DFT results

- InSeCl in No. 156: HSE06+D3 theoretical lowest direct bandgap 2.621 eV